When Co3FeCa2Si2P2 (C2, No. 5) (ε_biax = -2.4% in the (001) plane) is calculated with PET-MAD-S 1.6 (machine-learned potential), the volume is 13.6 Å³/atom.

When Nb3B4 (Immm, No. 71) is calculated with PET-OMat-S (machine-learned potential) (remark: without LO-TO splitting), the top optical phonon is 731 cm-1.

When Zn2MgPd9 (P-3m1, No. 164) is calculated with r2SCAN+SOC, the volume is 14.7 Å³/atom.

We ran r2SCAN on PtPdNbTi3 (I4/mmm, No. 139) and found that its volume is 16.1 Å³/atom.

We ran HSE06 on SnAuSb (F-43m, No. 216) and found that its lowest optical phonon at the zone centre (negative if imaginary) is 80.38 cm⁻¹.

We ran PET-MAD-S 1.6 (machine-learned potential) on AuCa2 (Cmce, No. 64) (remark: doubtful: it relaxed to a cell whose proportions differ from the given one's by over 8%) and found that its volume is 33.1 Å³/atom.

We ran r2SCAN+D4 on Au2Rb5CsBr4 (C2/m, No. 12) (-1.5% biaxial strain parallel to (001), zero out-of-plane strain) and found that its lowest optical phonon at the zone centre (negative if imaginary) is 32.35 cm⁻¹, its mean electronic relative permittivity is 2.857 and its long-wavelength refractive index (mean over directions) is 1.690.

When molybdenum ditelluride (MoTe2) (Pnnm, No. 58) is calculated with PBEsol, the density of states within about 0.2 eV of the Fermi level is 0.301 states/eV per atom, the Drude plasma energy (mean over directions) is 1.752 eV and the resistivity times mean free path, ρλ (mean over directions) is 66.06 10⁻¹⁶ Ω m².